DFT results

DFT-PBEsol predicts that Sr2Co2In (Immm) (no spin) has an average DOS within approximately ±0.4 eV of the Fermi level of 1.234 states/eV per atom and an energy difference ΔE relative to the calculation started from ferromagnetic (FM) order of 38.94 meV per Co atom.
GFN1-xTB (tight binding) gives Nb₂Se (C2/m) an average DOS within approximately ±0.4 eV of the Fermi level of 1.571 states/eV per atom.
DFT-PBEsol predicts that TiCo₂CuAlGa (Amm2) has an average DOS within approximately ±0.4 eV of the Fermi level of 0.593 states/eV per atom and an energy relative to the Pmm2 ordering with 50% unlike pairs of 3.177 meV per atom.
hybrid DFT (HSE06) predicts that Mg₃Cu₂Zn₂P₄ (P3̄m1) (-2.4% uniaxial deformation along [112̄0], cell otherwise fixed) has an average DOS within approximately ±0.4 eV of the Fermi level of 0.033 states/eV per atom.
DFT (LDA) predicts that Pt3O8 (R-3) (-1% biaxial strain in the (0001) plane) has an average DOS within approximately ±0.4 eV of the Fermi level of 0.594 states/eV per atom, a strain-induced change in total energy of 2.024 meV per atom and a mean in-plane stress (negative in compression) of -3.571 GPa.
rev-vdW-DF2 gives 4Hb-tantalum disulfide an average DOS within approximately ±0.4 eV of the Fermi level of 0.520 states/eV per atom.
DFT (r2SCAN) predicts that LaCeCu₂Sn₂ (P6̄m2) has an average DOS within approximately ±0.4 eV of the Fermi level of 0.549 states/eV per atom, a spin polarization around the Fermi energy of 39.53 % and a largest local spin magnetic moment μ_spin of 1.022 μB.
r²SCAN+rVV10 predicts that V₃WSi₂C₆ (P3m1) has an average DOS within approximately ±0.4 eV of the Fermi level of 0.471 states/eV per atom.
HISS gives P₁₃C₂ (R3̄m) an average DOS within approximately ±0.4 eV of the Fermi level of 0.280 states/eV per atom.
AM05 predicts that Mn₄HgO₅ (I4/m) (without spin polarization) has an average DOS within approximately ±0.4 eV of the Fermi level of 1.700 states/eV per atom.
hybrid DFT (HSE06) gives Ta₆CrOsRu₄ (Immm) (under an applied pressure of 3 GPa) an average DOS within approximately ±0.4 eV of the Fermi level of 0.620 states/eV per atom.
hybrid DFT (HSE06) gives Sn2Se3Te (P-6m2) an average DOS within approximately ±0.4 eV of the Fermi level of 0.358 states/eV per atom.
AM05+SOC gives Mo₃VSe₈ (P6̄m2) an average DOS within approximately ±0.4 eV of the Fermi level of 0.214 states/eV per atom, a largest local spin magnetic moment μ_spin of 0.798 μB and a largest single-atom μ_orb (magnitude) of 0.008 μB.
AM05 predicts that Hf₂SiNi₄Ge₄ (Immm) has an average DOS within approximately ±0.4 eV of the Fermi level of 0.457 states/eV per atom.
DFT (LDA) gives IrCoNi₂Si₈ (R3̄m) (under an applied pressure of 6 GPa) an average DOS within approximately ±0.4 eV of the Fermi level of 0.200 states/eV per atom.
DFT (r2SCAN) predicts that Fe₅Ni₆Ge (C2/m) has an average DOS within approximately ±0.4 eV of the Fermi level of 0.599 states/eV per atom, a spin polarization around the Fermi energy of -49.76 % and a largest local spin magnetic moment μ_spin of 3.023 μB.
DFT (r2SCAN) predicts that Rh4AuMg3 (I41/amd) (at 2.5 GPa) has an average DOS within approximately ±0.4 eV of the Fermi level of 0.790 states/eV per atom.
DFT (LDA) gives Ga₂Sn₄BiAs (Aem2) an average DOS within approximately ±0.4 eV of the Fermi level of 0.177 states/eV per atom.
DFT (r2SCAN) predicts that La₂CoGa₈ (P4/mmm) (+2% uniaxial deformation along [100], cell otherwise fixed) has an average DOS within approximately ±0.4 eV of the Fermi level of 0.391 states/eV per atom, a strain-induced change in total energy of 3.510 meV per atom and a σ (uniaxial, tension positive) of 2.875 GPa.
HISS predicts that MgCo₂AsP (Fmm2) (I4mm ordering) has an average DOS within approximately ±0.4 eV of the Fermi level of 0.444 states/eV per atom.
AM05+U gives Sc2Nb2O7 (Fd-3m) an average DOS within approximately ±0.4 eV of the Fermi level of 0.378 states/eV per atom.
PBEsol+SOC predicts that Fe₃Pd₅ (Cmmm) (magnetic ordering: ferromagnetic) has an average DOS within approximately ±0.4 eV of the Fermi level of 0.917 states/eV per atom, a largest local spin magnetic moment μ_spin of 3.109 μB and a largest single-atom μ_orb (magnitude) of 0.073 μB.
DFT-PBEsol gives ordered Hf₁.₅Ti₁.₅Ni₂Zn (I4mm) (I4mm atomic arrangement with 44% mixed pairs) an average DOS within approximately ±0.4 eV of the Fermi level of 1.107 states/eV per atom and an energy relative to the I4/mmm ordering with 100% unlike pairs of -1.672 meV per atom.
HSEsol gives U₂Co₃Si (P6₃/mmc) ((0001) in-plane biaxial strain of +3.6%) an average DOS within approximately ±0.4 eV of the Fermi level of 0.494 states/eV per atom, a spin polarization around the Fermi energy of 8.87 % and a largest local spin magnetic moment μ_spin of 1.133 μB.